DFT results

| Compound | Symmetry | Theory | Result |
|---|---|---|---|
| YNaF4 | I41/amd, No. 141 | r²SCAN | shear modulus G 36 GPa; Young's modulus E 94 GPa |
| MnLi2OSe | Imma, No. 74 | r²SCAN | magnetization M 0.00 μ_B/atom |
| K2IrH6 | Fm-3m | r²SCAN | density 3.35 g/cm³; cohesive energy per atom 2.77 eV per atom |
| Fe3ZnB2 | C2/m | r²SCAN | density 7.31 g/cm³; energy above the lowest-energy combination of other phases 42 meV/atom; cohesive energy per atom 4.81 eV per atom; electronic density of states at the Fermi level N(E_F) 0.42 per eV per atom |
| KCrO2 | R-3m | r²SCAN+U | density 4.26 g/cm³; energy above the lowest-energy combination of other phases -66 meV/atom |
| FeCrB2O6 | R-3, No. 148 | r²SCAN | magnetization M 0.20 μ_B/atom |
| LaIr3B2 | P6/mmm | PBE | shear modulus G 111.7 GPa; Young's modulus E 289 GPa |
| zircon-type VEuO4 | - | r²SCAN | shear modulus G 46 GPa; Young's modulus E 122 GPa |
| U2SiB | Pmn21, No. 31 | r²SCAN | density 12.89 g/cm³; cohesive energy per atom 5.72 eV per atom; electronic density of states at the Fermi level N(E_F) 1.21 per eV per atom |
| KV(SO4)2 | R-3 | r²SCAN+U | bulk modulus B_0 27 GPa |
| AuNaS4O14 | P21/c, No. 14 | r²SCAN | magnetization M 0.00 μ_B/atom |
| Cu2GdCs3S4 | R-3m, No. 166 | r²SCAN | average volume per atom 27.1 A^3/atom |